SiAl2(10-10) surface (P-3m1, trigonal) (17.2-Å-thick slab) was studied in LDA (VWN), where its average DOS within approximately ±0.2 eV of the Fermi level equals 0.394 states/eV per atom.
Within RPBE, the (010) surface of WMoSi4 (Cmmm) (15.6 Å film) is found to have an average DOS within approximately ±0.2 eV of the Fermi level of 0.285 states/eV per atom.
Within r2SCAN meta-GGA, zinc-blende iron mononitride(110) surface (F-43m, cubic) (4.4-Å-thick slab) (remark: doubtful) is found to have an average DOS within approximately ±0.2 eV of the Fermi level of 0.694 states/eV per atom.
Within GGA-PBEsol, Fe2LaGe2(100) surface (I4/mmm, tetragonal) (8.2-Å-thick slab) (remark: doubtful) is found to have an average DOS within approximately ±0.2 eV of the Fermi level of 1.438 states/eV per atom.
The (11-20) surface of HfZrTiN3 (P3m1) (4.7 Å film) was studied in GGA-PBEsol, where its average DOS within approximately ±0.2 eV of the Fermi level equals 0.617 states/eV per atom.
A (001)-oriented film of ZrSi2 (zirconium disilicide) (slab thickness of about 9 Å) was studied in GGA-PBEsol, where its average DOS within approximately ±0.2 eV of the Fermi level equals 0.380 states/eV per atom.
Al2PtCo(110) surface (P4/mmm, tetragonal) (8.5-Å-thick slab) was studied in DFT-LDA, where its average DOS within approximately ±0.2 eV of the Fermi level equals 0.512 states/eV per atom and its maximum local spin moment equals 0.001 Bohr magnetons.
GeSb2Te4 (R-3m) was studied in GGA-PBE (remark: doubtful), where its average DOS within approximately ±0.2 eV of the Fermi level equals 0.351 states/eV per atom.
Within GGA-PBE, the (110) facet of Ta (tantalum) (Im-3m, cubic) (7.0-Å-thick slab) is found to have an average DOS within approximately ±0.2 eV of the Fermi level of 1.287 states/eV per atom.
Within r2SCAN meta-GGA, L21 AlRu2Nb(110) surface (8.7-Å-thick slab) is found to have an average DOS within approximately ±0.2 eV of the Fermi level of 0.512 states/eV per atom.
Within revPBE+D3(BJ), CdSrSi3(100) surface (I4mm, tetragonal) (4.6-Å-thick slab) (remark: doubtful) is found to have an average DOS within approximately ±0.2 eV of the Fermi level of 0.389 states/eV per atom.
The (11-20) surface of TiWC2 (R-3m) (7.6 Å film) was studied in revPBE, where its average DOS within approximately ±0.2 eV of the Fermi level equals 0.496 states/eV per atom.
The (11-20) surface of CoCuSi4 (R-3m) (7.7 Å film) was studied in GGA-PBE, where its average DOS within approximately ±0.2 eV of the Fermi level equals 0.312 states/eV per atom.
Within GGA-PBE, orthorhombic NiGe (Pnma) is found to have an average DOS within approximately ±0.2 eV of the Fermi level of 0.302 states/eV per atom.
WTaN2(11-20) surface (P-6m2, hexagonal) (8.7-Å-thick slab) was studied in GGA-PBE, where its average DOS within approximately ±0.2 eV of the Fermi level equals 0.341 states/eV per atom.
Within GGA-PBE, L12 InAg3(111) surface (4.8-Å-thick slab) (remark: doubtful) is found to have an average DOS within approximately ±0.2 eV of the Fermi level of 0.179 states/eV per atom.